## Cu3Ir4Pb2 [#164]
r²SCAN+SOC results
formation energy per atom: 0.4 eV per atom